Calculated properties

Crystal  Space group  Theory  Result
CuSbTeO6  P-31c, #163  r2SCAN+U  calculated fundamental gap including spin–orbit effects 0.00 eV
Pd2ScY3  Immm, #71  r2SCAN meta-GGA  density of states at the Fermi level 1.25 per eV per atom
Bi2MgLa  P4/nmm, #129  r2SCAN+rVV10  real part of the dielectric function at 633 nm 9.8; imaginary part of the relative permittivity at 633 nm 12
Yb3Cu6Sn5  Immm  r2SCAN meta-GGA  5s orbital population per Sn atom (occupied states) 1.3; Sn 5s-band center vs. E_F (occupied states) -7.78 eV; 5p orbital population per Sn atom (occupied states) 3.0; Sn 5p-band center vs. E_F (occupied states) -2.98 eV